Simulation summary

According to B1WC, GeSi₅ (I-4m2) has a theoretical direct gap Eg,dir of 1.291 eV.
According to DFT-HSE06, BeCd₄Se₂Te₃ (Cm) has a theoretical direct gap Eg,dir of 1.491 eV.
At the sX-LDA level, BaMg₂Sb₄Sr₃ (Cm) shows a theoretical direct gap Eg,dir of 1.323 eV.
According to DFT-HSE06, AlGaN2 (R3m) (-0.8% biaxial strain in the (0001) plane) has a theoretical direct gap Eg,dir of 3.964 eV.
At the M06-SX level, HgRb₂Se (Fm-3m) (same cell size and shape as Cs₂HgSe) shows a theoretical direct gap Eg,dir of 2.485 eV.
At the DFT-HSE06 level, MgSe₅Te₂Zn₆ (R3m) shows a theoretical direct gap Eg,dir of 1.244 eV.
According to DFT-r2SCAN, AgAlS₄Si (I-4) (+1% (001) biaxial strain) has a theoretical direct gap Eg,dir of 3.537 eV.
According to N12-SX, BrCl₃CsOV (P1) (+1% (100) biaxial strain) has a theoretical direct gap Eg,dir of 2.223 eV.
According to DFT-HSE06, Cs2P2SO5 (Imm2) (+2% biaxial strain in the (001) plane) has a theoretical direct gap Eg,dir of 5.547 eV.
At the HSE06+D3(BJ) level, BiI₂O₂Y (P4mm) (+3% (001) biaxial strain) shows a theoretical direct gap Eg,dir of 2.833 eV, a total energy per atom referenced to zero strain of 18.02 meV per atom and a mean biaxial stress (tension positive) of 4.050 GPa.
At the HSE06+D3 level, CaAgSCl (R-3m) shows a theoretical direct gap Eg,dir of 2.948 eV.
At the r2SCAN+D3(BJ) level, GeO₄Ti (I-4m2) (-2.4% (110) biaxial strain) shows a theoretical direct gap Eg,dir of 2.986 eV.